Computed values

| Formula | Symmetry | Case | Method | Remark | ⟨dNN⟩ (dopant site, 16-fold coordination) [Å] |
|---|---|---|---|---|---|
| EuIrAl4Si2 | P4/mmm | Zr-on-Eu substitution (Zr_Eu), on 1 of 4 sublattice sites | PBEsol | doubtful: the result may have an error that comes from the set-up or the analysis | 3.274 |